[r²SCAN+rVV10] XeF2 adsorbed on bare monoclinic HfO2(-111), coverage 0.76 per nm², intact (remark: at best metastable, as a reacted form is lower in r2SCAN+rVV10): shortest bond from adsorbate F to surface Hf = 2.24 Å, largest change in Xe-F bond length on adsorption = 0.107 Å
[r2SCAN meta-GGA] gallium zinc oxide (amorphous, 1 Ga per 5 Zn), O atom (neighbours Zn at 1.96 Å (which has 4 O), Zn at 1.98 Å (4 O), Zn at 1.99 Å (3 O), Zn at 2.09 Å (4 O); 3.19 Å from the defect) at an O vacancy holding one H (charge 0; as H on metal; the missing O was bonded to 5 Zn; nearest metals Zn at 2.0 Å, Zn at 2.2 Å, Zn at 2.2 Å, Zn at 2.4 Å and Zn at 2.4 Å) (remark: not checked against measurements; a learned potential made the glass; it may ionize in a larger cell; this form is never the stable one in HSE06): isotropic ¹⁷O hyperfine coupling = -43.4 MHz, principal ¹⁷O hyperfine value (smallest in size) = -38.0 MHz, principal ¹⁷O hyperfine value (middle in size) = -38.2 MHz, principal ¹⁷O hyperfine value (largest in size) = -54.0 MHz
[r²SCAN+rVV10] wurtzite Al₀.₆₇Sc₀.₃₃N doped with 33.3% Ga on the cation sites, 0 GPa, one Sc₁₆Al₁₆Ga₁₆N₄₈ quasirandom supercell, spatially uniform +P to −P switching through P6_3/mmc: volume per cation site (at the transition state) = 22.59 Å³, c/a ratio (at the transition state) = 1.281, calculated band gap (at the transition state) = 2.1 eV
[RPBE] L12 Zr₃Al (remark: not checked against measurements): Fermi surface area summed over both spins = 20.5 Å⁻², mean Fermi velocity = 3.90 ×10⁵ m/s, density of states at the Fermi level = 0.726 states/(eV atom)